{"formula": "TlMo6S8", "sg": "R-3", "xc": "r2SCAN", "plasma frequency [eV]": 1.40, "root mean square (RMS) electron velocity on the Fermi surface [×10⁵ m/s]": 1.49, "ρ0λ product [×10⁻¹⁶ Ω m²]": 40.2, "ωp,min [eV]": 1.37, "plasma frequency along the direction where it is highest [eV]": 1.41, "electrical resistivity times electron mean free path (ρ·λ) for transport along the best axis [×10⁻¹⁶ Ω m²]": 39.0}
{"formula": "SnGa5", "sg": "Immm, #71", "xc": "r2SCAN", "optical reflectivity R at 450 nm [%]": 90, "optical reflectivity R at 550 nm [%]": 90, "optical reflectivity R at 633 nm [%]": 88, "optical reflectivity R at 650 nm [%]": 88}
{"formula": "FeHfP", "sg": "P-62m, #189", "xc": "r2SCAN", "DOS(EF) (with SOC) [per eV per atom]": 0.28, "atomization energy per atom with SOC [eV atom⁻¹]": 5.65}
{"formula": "V6IrSi", "sg": "Pm-3", "xc": "r2SCAN", "ε1 at 633 nm": -8.8, "imaginary part of the dielectric function at 633 nm": 34}
{"formula": "HoKRb2F6", "sg": "P2_1/c, #14", "xc": "r2SCAN", "elastic constant C46 [GPa]": -2.1}
{"formula": "CoSrO3", "sg": "C2/c, #15", "xc": "r2SCAN+U", "average electron effective mass [mₑ]": 17.00}
{"formula": "AlGa5Co6", "sg": "Cmmm, #65", "xc": "r2SCAN", "logarithmic derivative of the magnetic moment with respect to volume": 2.86, "bulk modulus [GPa]": 183}
{"formula": "Rb2MnO4", "sg": "Pnma", "xc": "r2SCAN+U", "average spin moment per Mn atom including induced moments [μB]": 1}